DFT results

| Compound | Space group | Theory | Result |
|---|---|---|---|
| Zr10CuSn7 | P-31m | r2SCAN | ħω_p 2.41 eV; Fermi-surface rms average of v_F 2.93 ×10⁵ m/s; ρλ 26.7 ×10⁻¹⁶ Ω m²; minimum unscreened plasma frequency 1.79 eV; largest principal value of ω_p 3.32 eV; product of resistivity and electron mean free path along the most favourable axis 15.5 ×10⁻¹⁶ Ω m² |
| RhPd | R-3m | r2SCAN | ħω_p 6.69 eV; Fermi-surface rms average of v_F 3.68 ×10⁵ m/s; ρλ 4.80 ×10⁻¹⁶ Ω m²; minimum unscreened plasma frequency 6.00 eV; largest principal value of ω_p 7.02 eV; product of resistivity and electron mean free path along the most favourable axis 4.54 ×10⁻¹⁶ Ω m² |
| YMg4S5 | I4/mmm | r2SCAN | ħω_p 2.94 eV; Fermi-surface rms average of v_F 6.31 ×10⁵ m/s; ρλ 39.6 ×10⁻¹⁶ Ω m²; minimum unscreened plasma frequency 0.55 eV; largest principal value of ω_p 3.58 eV; product of resistivity and electron mean free path along the most favourable axis 26.8 ×10⁻¹⁶ Ω m² |
| Ti3Ga7 | C2/m | r2SCAN | ħω_p 3.75 eV; Fermi-surface rms average of v_F 4.29 ×10⁵ m/s; ρλ 16.2 ×10⁻¹⁶ Ω m²; minimum unscreened plasma frequency 3.45 eV; largest principal value of ω_p 3.93 eV; product of resistivity and electron mean free path along the most favourable axis 14.1 ×10⁻¹⁶ Ω m² |
| ScTi2Mn9 | R-3m | r2SCAN | ħω_p 2.23 eV; Fermi-surface rms average of v_F 2.46 ×10⁵ m/s; ρλ 25.8 ×10⁻¹⁶ Ω m²; minimum unscreened plasma frequency 1.94 eV; largest principal value of ω_p 2.36 eV; product of resistivity and electron mean free path along the most favourable axis 23.1 ×10⁻¹⁶ Ω m² |
| Sr3BiO6 | R-3 | r2SCAN | ħω_p 0.99 eV; Fermi-surface rms average of v_F 0.93 ×10⁵ m/s; ρλ 49.3 ×10⁻¹⁶ Ω m²; minimum unscreened plasma frequency 0.89 eV; largest principal value of ω_p 1.03 eV; product of resistivity and electron mean free path along the most favourable axis 45.8 ×10⁻¹⁶ Ω m² |
| Sc2MgNb | P4/mmm | r2SCAN | ħω_p 3.93 eV; Fermi-surface rms average of v_F 3.48 ×10⁵ m/s; ρλ 11.9 ×10⁻¹⁶ Ω m²; minimum unscreened plasma frequency 3.29 eV; largest principal value of ω_p 4.21 eV; product of resistivity and electron mean free path along the most favourable axis 10.7 ×10⁻¹⁶ Ω m² |
| NiV2S5 | Cmcm | r2SCAN+rVV10 | ħω_p 0.53 eV; Fermi-surface rms average of v_F 1.35 ×10⁵ m/s; ρλ 272 ×10⁻¹⁶ Ω m²; minimum unscreened plasma frequency 0.21 eV; largest principal value of ω_p 0.74 eV; product of resistivity and electron mean free path along the most favourable axis 146 ×10⁻¹⁶ Ω m² |
| CrRh | Pmma | r2SCAN | ħω_p 4.07 eV; Fermi-surface rms average of v_F 3.14 ×10⁵ m/s; ρλ 10.5 ×10⁻¹⁶ Ω m²; minimum unscreened plasma frequency 3.24 eV; largest principal value of ω_p 4.58 eV; product of resistivity and electron mean free path along the most favourable axis 8.80 ×10⁻¹⁶ Ω m² |
| SrIrSn2 | P2_1/m | r2SCAN | ħω_p 4.30 eV; Fermi-surface rms average of v_F 6.18 ×10⁵ m/s; ρλ 17.0 ×10⁻¹⁶ Ω m²; minimum unscreened plasma frequency 3.26 eV; largest principal value of ω_p 5.00 eV; product of resistivity and electron mean free path along the most favourable axis 12.5 ×10⁻¹⁶ Ω m² |
| PtBiSb | P2_13 | r2SCAN | ħω_p 2.22 eV; Fermi-surface rms average of v_F 4.96 ×10⁵ m/s; ρλ 56.6 ×10⁻¹⁶ Ω m² |
| Dy2NiAs2 | P63/mmc | r2SCAN | ħω_p 2.07 eV; Fermi-surface rms average of v_F 3.87 ×10⁵ m/s; ρλ 47.6 ×10⁻¹⁶ Ω m²; minimum unscreened plasma frequency 1.61 eV; largest principal value of ω_p 2.27 eV; product of resistivity and electron mean free path along the most favourable axis 41.1 ×10⁻¹⁶ Ω m² |
| Pd9Au2Bi | P4/mmm | r2SCAN | ħω_p 2.99 eV; Fermi-surface rms average of v_F 2.73 ×10⁵ m/s; ρλ 18.6 ×10⁻¹⁶ Ω m²; minimum unscreened plasma frequency 2.83 eV; largest principal value of ω_p 3.06 eV; product of resistivity and electron mean free path along the most favourable axis 17.7 ×10⁻¹⁶ Ω m² |
| Li4Cu3MnO8 | R-3m | r2SCAN+U | ħω_p 1.73 eV; Fermi-surface rms average of v_F 1.97 ×10⁵ m/s; ρλ 33.2 ×10⁻¹⁶ Ω m²; minimum unscreened plasma frequency 0.12 eV; largest principal value of ω_p 2.12 eV; product of resistivity and electron mean free path along the most favourable axis 22.2 ×10⁻¹⁶ Ω m² |
| rock-salt LaSe | Fm-3m | r2SCAN+rVV10 | ħω_p 5.59 eV; Fermi-surface rms average of v_F 7.22 ×10⁵ m/s; ρλ 12.2 ×10⁻¹⁶ Ω m² |
| Cu7Ag | Fm-3m | r2SCAN | ħω_p 8.80 eV; Fermi-surface rms average of v_F 11.2 ×10⁵ m/s; ρλ 7.57 ×10⁻¹⁶ Ω m² |
| Ba2Ca3Ag2 | C2/m | r2SCAN | ħω_p 2.26 eV; Fermi-surface rms average of v_F 3.18 ×10⁵ m/s; ρλ 33.1 ×10⁻¹⁶ Ω m²; minimum unscreened plasma frequency 2.22 eV; largest principal value of ω_p 2.33 eV; product of resistivity and electron mean free path along the most favourable axis 30.6 ×10⁻¹⁶ Ω m² |
| BaMgAgAl2 | Imm2 | r2SCAN | ħω_p 4.28 eV; Fermi-surface rms average of v_F 6.16 ×10⁵ m/s; ρλ 18.7 ×10⁻¹⁶ Ω m²; minimum unscreened plasma frequency 4.03 eV; largest principal value of ω_p 4.54 eV; product of resistivity and electron mean free path along the most favourable axis 18.3 ×10⁻¹⁶ Ω m² |
| LaRhCuGaSn | P4/nmm | r2SCAN | ħω_p 4.39 eV; Fermi-surface rms average of v_F 5.40 ×10⁵ m/s; ρλ 15.0 ×10⁻¹⁶ Ω m²; minimum unscreened plasma frequency 2.85 eV; largest principal value of ω_p 4.98 eV; product of resistivity and electron mean free path along the most favourable axis 11.4 ×10⁻¹⁶ Ω m² |
| Mn3NiPd12 | P4/mmm | r2SCAN | ħω_p 5.34 eV; Fermi-surface rms average of v_F 4.29 ×10⁵ m/s; ρλ 10.1 ×10⁻¹⁶ Ω m²; minimum unscreened plasma frequency 5.18 eV; largest principal value of ω_p 5.42 eV; product of resistivity and electron mean free path along the most favourable axis 9.61 ×10⁻¹⁶ Ω m² |
| FeNi4Ir | Cmmm | r2SCAN | ħω_p 4.72 eV; Fermi-surface rms average of v_F 4.14 ×10⁵ m/s; ρλ 11.0 ×10⁻¹⁶ Ω m²; minimum unscreened plasma frequency 4.47 eV; largest principal value of ω_p 5.14 eV; product of resistivity and electron mean free path along the most favourable axis 9.51 ×10⁻¹⁶ Ω m² |
| Pt2Ge3 | P6_3/mmc | r2SCAN | ħω_p 5.51 eV; Fermi-surface rms average of v_F 7.92 ×10⁵ m/s; ρλ 13.4 ×10⁻¹⁶ Ω m²; minimum unscreened plasma frequency 4.48 eV; largest principal value of ω_p 5.96 eV; product of resistivity and electron mean free path along the most favourable axis 11.5 ×10⁻¹⁶ Ω m² |
| TiTaPd4 | P4/mmm | r2SCAN | ħω_p 3.99 eV; Fermi-surface rms average of v_F 5.38 ×10⁵ m/s; ρλ 17.3 ×10⁻¹⁶ Ω m²; minimum unscreened plasma frequency 3.27 eV; largest principal value of ω_p 4.30 eV; product of resistivity and electron mean free path along the most favourable axis 14.7 ×10⁻¹⁶ Ω m² |
| HfFe4B2 | P42/mnm | r2SCAN | ħω_p 3.74 eV; Fermi-surface rms average of v_F 3.49 ×10⁵ m/s; ρλ 13.5 ×10⁻¹⁶ Ω m²; minimum unscreened plasma frequency 3.64 eV; largest principal value of ω_p 3.93 eV; product of resistivity and electron mean free path along the most favourable axis 13.3 ×10⁻¹⁶ Ω m² |
| CaLa2MgNi | P4/mmm | r2SCAN | ħω_p 3.34 eV; Fermi-surface rms average of v_F 3.67 ×10⁵ m/s; ρλ 17.5 ×10⁻¹⁶ Ω m²; minimum unscreened plasma frequency 2.93 eV; largest principal value of ω_p 3.53 eV; product of resistivity and electron mean free path along the most favourable axis 16.6 ×10⁻¹⁶ Ω m² |
| La2Pd3Ga5 | Ibam | r2SCAN | ħω_p 2.77 eV; Fermi-surface rms average of v_F 3.15 ×10⁵ m/s; ρλ 22.7 ×10⁻¹⁶ Ω m²; minimum unscreened plasma frequency 2.36 eV; largest principal value of ω_p 3.34 eV; product of resistivity and electron mean free path along the most favourable axis 15.7 ×10⁻¹⁶ Ω m² |
| La2Mg3Rh2 | C2/m | r2SCAN | ħω_p 3.10 eV; Fermi-surface rms average of v_F 4.17 ×10⁵ m/s; ρλ 22.5 ×10⁻¹⁶ Ω m²; minimum unscreened plasma frequency 2.79 eV; largest principal value of ω_p 3.42 eV; product of resistivity and electron mean free path along the most favourable axis 19.6 ×10⁻¹⁶ Ω m² |
| Sr2AgAu | P2_1/m | r2SCAN | ħω_p 3.98 eV; Fermi-surface rms average of v_F 5.40 ×10⁵ m/s; ρλ 18.3 ×10⁻¹⁶ Ω m²; minimum unscreened plasma frequency 3.47 eV; largest principal value of ω_p 4.74 eV; product of resistivity and electron mean free path along the most favourable axis 13.6 ×10⁻¹⁶ Ω m² |
| Cu3Mn4S8 | Cm | r2SCAN | ħω_p 1.54 eV; Fermi-surface rms average of v_F 2.64 ×10⁵ m/s; ρλ 57.8 ×10⁻¹⁶ Ω m²; minimum unscreened plasma frequency 1.15 eV; largest principal value of ω_p 1.88 eV; product of resistivity and electron mean free path along the most favourable axis 41.4 ×10⁻¹⁶ Ω m² |
| V3Se2S2 | C2/m | r2SCAN | ħω_p 0.38 eV; Fermi-surface rms average of v_F 1.60 ×10⁵ m/s; ρλ 633 ×10⁻¹⁶ Ω m²; minimum unscreened plasma frequency 0.20 eV; largest principal value of ω_p 0.56 eV; product of resistivity and electron mean free path along the most favourable axis 308 ×10⁻¹⁶ Ω m² |
| Sc4MgIr2Zn | R-3m | r2SCAN | ħω_p 3.38 eV; Fermi-surface rms average of v_F 3.63 ×10⁵ m/s; ρλ 16.2 ×10⁻¹⁶ Ω m²; minimum unscreened plasma frequency 3.35 eV; largest principal value of ω_p 3.39 eV; product of resistivity and electron mean free path along the most favourable axis 15.6 ×10⁻¹⁶ Ω m² |
| Zr2NiZn3 | P6_3/mmc | r2SCAN | ħω_p 3.62 eV; Fermi-surface rms average of v_F 3.20 ×10⁵ m/s; ρλ 13.7 ×10⁻¹⁶ Ω m²; minimum unscreened plasma frequency 2.95 eV; largest principal value of ω_p 3.92 eV; product of resistivity and electron mean free path along the most favourable axis 11.9 ×10⁻¹⁶ Ω m² |